Computed values

TaFeTe2 (space group P3m1), sheet, 3 layers by r²SCAN+D3(BJ) -> net spin moment 0.25 μ_B/atom
Mn2PdPtTe8 (space group C2/m) by GGA-PBEsol -> net spin moment 0.40 μ_B/atom